We ran RPBE on B2H6 adsorbed on bare Pt(111) (coverage 0.94 per nm², reacted: split into B2H3 (on Pt) and 3 × H (on Pt), 4 B-H bonds opened) and found that its shortest bond from adsorbate B to surface Pt is 2.11 Å.